Calculated properties

HfTa<sub>7</sub>WCu (#129) by r²SCAN -> bulk modulus 196 GPa
KPd2AlO6 (P-31m) by r2SCAN+rVV10 -> bulk modulus 68 GPa
Ba<sub>2</sub>Pd<sub>4</sub>Ag<sub>3</sub>In<sub>3</sub> (#65) by r²SCAN -> bulk modulus 75 GPa
Ti<sub>2</sub>OsIr<sub>5</sub>B (#129) by r²SCAN -> bulk modulus 313 GPa
ScTh<sub>2</sub>PS<sub>4</sub> (#55) by r²SCAN -> bulk modulus 81 GPa
BaP<sub>2</sub>N<sub>4</sub> (#216) by r²SCAN -> bulk modulus 194 GPa
BaZr(BO<sub>3</sub>)<sub>2</sub> (barium zirconium borate) (#148) by r2SCAN+rVV10 -> bulk modulus 102 GPa
LiBeN (#14) by PBE -> bulk modulus 101 GPa
Li3RuZn2 (P4/mmm) by r²SCAN -> bulk modulus 25 GPa
MnBeB (#63) by r²SCAN -> bulk modulus 227 GPa
Tl<sub>2</sub>InNbTe<sub>4</sub> (#121) by r2SCAN+rVV10 -> bulk modulus 22 GPa
TbH<sub>2</sub>Br (#166) by r2SCAN+rVV10 -> bulk modulus 41 GPa